According to PBEsol, Sc2AlGaSiO8 (Cm) has a volume of 10.4 A^3/atom.
According to r2SCAN, cubic LiGaIr4O8 (No. 216) (in the LiInIr4O8 lattice) (remark: doubtful) has a density of states within about 0.4 eV of the Fermi energy of 0.245 states/eV per atom.
At the PET-MAD-S 1.6 (machine-learned potential) level, monoclinic Sn3Ge4Te7 (No. 12) (+1.5% biaxial strain parallel to (010)) shows a strain energy of 3.103 meV per atom and a direction-averaged in-plane stress σip (positive for tension) of 1.101 GPa.
Experimentally, ZrC (Fm-3m) has a bulk modulus of 223 GPa (rock salt, single crystal, from measured single-crystal elastic constants). At the LDA level, rock-salt ZrC shows a bulk modulus B of 249 GPa.
According to WC, monoclinic Pb2Hg2SeTe3 (No. 6) (remark: doubtful: it includes the strain energy of another functional's geometry) has an E_f of -0.23 eV atom⁻¹.
At the WC level, orthorhombic GaAlPAs (No. 25) (uniaxial [010] strain of -1.6%) shows a me* of 0.32 m0.
According to PBE+D3(BJ), hexagonal KSr2AsCl2 (No. 187) has a me* of 0.27 m0.
According to GLLB-SC, Ge2SSe (P21/m) (-0.8% uniaxial strain along [100]) has a me* of 0.27 m0.
At the r2SCAN level, Ti2SiGe (P2/m) (+1.5% biaxial strain in the (001) plane) shows a calculated electronic band gap of 0.00 eV.
At the SevenNet-l3i5 (machine-learned potential) level, rhombohedral Ca4ZnO5 (No. 166) shows an elastic modulus C44 of 49.65 GPa, an isotropic Poisson ratio (VRH) of 0.338, a vL (polycrystal) of 6.553 km/s, a S-wave velocity of the polycrystalline material of 3.240 km/s and a Debye temperature from elastic constants of 457.2 K.
According to vdW-DF-cx, cubic TaMo (No. 221) (+1% biaxial strain parallel to (111)) has a density of states within about 0.2 eV of the Fermi energy of 0.592 states/eV per atom, a mean Fermi speed of 7.971 10⁵ m/s, a strain energy of 3.476 meV per atom and a direction-averaged in-plane stress σip (positive for tension) of 3.171 GPa.
At the PBE+U level, monoclinic Li4Cr3FeO8 (No. 5) shows a largest on-site spin moment of 4.260 Bohr magnetons.
At the RPBE level, Cd2SSe (P-4m2) (-1.5% biaxial strain in the (001) plane) shows a strain energy of 2.006 meV per atom and a direction-averaged in-plane stress σip (positive for tension) of -0.697 GPa.
According to PBEsol, orthorhombic FeNiB2 (No. 26) (uniaxial [010] strain of +0.8%) has a strain energy of 0.592 meV per atom and a uniaxial stress (tension positive) of 3.077 GPa.
According to PBEsol, TaSnS3Se (P3m1) (remark: doubtful: it includes the strain energy of another functional's geometry) has an E_f of -0.55 eV atom⁻¹.
As measured, unstrained ZnGeAs2 (I-42d) has a band gap of 1.15 eV. At the HSE03 level, chalcopyrite ZnGeAs2 (+4.5% biaxial strain parallel to (001)) shows a calculated Eg^dir of 0.344 eV.